Calculated properties

formula	case	functional	remark	result
N on O's site with added F near the interface of amorphous Al2O3 on amorphous InGaZnO4	6.5 Å into the amorphous InGaZnO4 from interface 1	HSE06	one site in one model; shallow levels aren't counted; includes a wider rearrangement of the stack; its depth differs with its charge	most stable defect charge state with the Fermi energy at the amorphous InGaZnO₄ valence-band edge 6 e
an O vacancy with added Se near the interface of amorphous SiO2 on amorphous InGaZnO4	1.3 Å into the amorphous InGaZnO4 from interface 1	HISS	one site in one model; shallow levels aren't counted; the passivant doesn't stay bonded at the defect; includes a wider rearrangement of the stack; a more oxidized form may be more stable	most stable defect charge state with the Fermi energy at the amorphous InGaZnO₄ valence-band edge 6 e; stable charge q with the Fermi energy at the amorphous InGaZnO₄ conduction-band edge 0.00 e